DFT results

[DFT-LDA] V2Cr3 (I4/mmm), Ta-on-vanadium substitution (Ta_V), 1 out of 10: density of states within about 0.4 eV of the Fermi level = 0.778 states/eV per atom